First-principles data

PbBPO5 (P3121), (10-10) surface; DFT-r2SCAN; E_vac − E_VBM 7.56 eV
(011) YScSe3 surface (Cmcm, no. 63); DFT-r2SCAN; E_vac − E_VBM 6.06 eV
alpha-Al2O3 (R-3c), (0001) surface; r2SCAN+rVV10; E_vac − E_VBM 6.64 eV
ErCl3 (P63/mmc), (10-10) surface; r2SCAN+rVV10 (remark: 4f levels left out); E_vac − E_VBM 7.97 eV
(10-10) ScMgSbTe surface (P63mc, no. 186); r2SCAN+rVV10; E_vac − E_VBM 4.97 eV
AuGaO2 (P63/mmc), (10-10) surface; DFT-r2SCAN; E_vac − E_VBM 5.06 eV
(10-2) Mg2HgZn2Se5 surface (C2, no. 5); DFT-r2SCAN; E_vac − E_VBM 6.09 eV
(010) Ag3AsSe4 surface (Pmn21, no. 31); DFT-r2SCAN; E_vac − E_VBM 5.34 eV
(110) K2TeS2 surface (Cmc21, no. 36); r2SCAN+rVV10; E_vac − E_VBM 4.08 eV
(112) Sc4Hf3O12 surface (P-1, no. 2); DFT-r2SCAN; E_vac − E_VBM 6.75 eV
(010) SrLaMgTaO6 surface (Pc, no. 7); r2SCAN+rVV10; E_vac − E_VBM 6.04 eV
Er2Te4O11 (C2/c), (001) surface; DFT-r2SCAN (remark: 4f levels left out); E_vac − E_VBM 5.68 eV
(110) Rb2Zn3O4 surface (C2/c, no. 15); DFT-r2SCAN; E_vac − E_VBM 2.84 eV
(011) MnV2O5 surface (Cmcm, no. 63); DFT-r2SCAN; E_vac − E_VBM 5.25 eV
Li2CaGeO4 (I-42m), (001) surface; DFT-r2SCAN; E_vac − E_VBM 5.33 eV
KNa2Sb (Fm-3m), (111) surface; r2SCAN+rVV10; E_vac − E_VBM 2.17 eV
(0001) MoTeSe surface (P-3m1, no. 164); r2SCAN+rVV10; E_vac − E_VBM 5.71 eV
(210) Mg2(BO3)F surface (Pnma, no. 62); DFT-r2SCAN; E_vac − E_VBM 6.20 eV
(0001) TiGeO3 surface (R-3, no. 148); r2SCAN+rVV10; E_vac − E_VBM 5.63 eV
(110) Ga2GeSe surface (I-42d, no. 122); DFT-r2SCAN; E_vac − E_VBM 5.07 eV
(10-10) MoCl3 surface (P63/mcm, no. 193); r2SCAN+U+rVV10; E_vac − E_VBM 7.56 eV
Ag2CdSiSe3S (Pmn21), (010) surface; DFT-r2SCAN; E_vac − E_VBM 5.48 eV
(0001) CaNiPd3O8 surface (R-3m, no. 166); DFT-r2SCAN; E_vac − E_VBM 3.31 eV
Li4Nb2O5 (Cmmm), (110) surface; DFT-r2SCAN; E_vac − E_VBM 2.60 eV
SrZnO2 (Pnma), (101) surface; DFT-r2SCAN; E_vac − E_VBM 4.26 eV
KTaO3 (Pm-3m), (100) surface; DFT-r2SCAN; E_vac − E_VBM 4.65 eV
(010) gamma-Y2Si2O7 surface (P21/c, no. 14); DFT-r2SCAN; E_vac − E_VBM 6.67 eV
(11-23) Ni2In-type CaF2 surface; r2SCAN+rVV10; E_vac − E_VBM 7.63 eV [experiment: CaF2 (Fm-3m): ionisation energy 11.96 eV (printed as work function, Fermi energy plus half the gap)]
(11-20) ordered Mg0.8Zn0.2Se surface (R3m, no. 160); DFT-r2SCAN; E_vac − E_VBM 6.18 eV
(110) NiTa2O6 surface (P42/mnm, no. 136); r2SCAN+U; E_vac − E_VBM 7.43 eV
CsAsOF4 (P21/c), (001) surface; r2SCAN+rVV10; E_vac − E_VBM 7.01 eV
(10-10) LuAl3C3 surface (P63/mmc, no. 194); DFT-r2SCAN; E_vac − E_VBM 3.92 eV